{"compound": "the aqueous half-reaction [Ce(C10H12N2O8)(H2O)2] + e⁻ ⇌ [Ce(C10H12N2O8)(H2O)2]⁻", "system": "ligand, in any protonation state: ethylenediaminetetraacetate", "method": "PBE0-D3(BJ)/SMD//B3LYP-D4 with 12 explicit outer waters", "remark": "the method's mean absolute error on like measurements is 0.19 V", "standard electrode potential vs SHE [V]": 1.01}
{"compound": "aqueous half-reaction [GeCl(OH)3] + 2 e⁻ ⇌ [GeOCl(OH)]²⁻ + H2O", "method": "ωB97M-V/SMD//B3LYP-D4 with 12 explicit outer waters plus a DLPNO-CCSD(T) correction found without them", "remark": "the method's mean absolute error on like measurements is 0.08 V", "standard electrode potential vs SHE [V]": -0.74}
{"compound": "aqueous half-reaction [Ir(NH3)3(H2O)3]⁴⁺ + e⁻ ⇌ [Ir(NH3)3(H2O)3]³⁺", "method": "PBE0-D3(BJ)/SMD//B3LYP-D4 with 12 explicit outer waters", "remark": "the method's mean absolute error on like measurements is 0.19 V; a species often fell apart among outer waters", "standard electrode potential vs SHE [V]": 2.14}